Calculated properties

| Crystal | Space group | Case | Theory | Remark | Result |
|---|---|---|---|---|---|
| YPtSi | Pnma, no. 62 | Zr-for-Y substitution (Zr(Y)), 1 in 8 | r2SCAN+SOC | doubtful: it includes the strain energy of another functional's geometry | energy of substitution 0.5 eV |
| RuPtNi2 | I-4m2, no. 119 | - | MACE-MPA-0 (machine-learned potential) | - | elastic constant C44 137.2 GPa; polycrystalline Poisson's ratio ν (Hill average) 0.313; longitudinal wave velocity of the polycrystalline aggregate 5.507 km/s; polycrystalline shear wave velocity 2.871 km/s; θD from the mean sound velocity 406.6 K |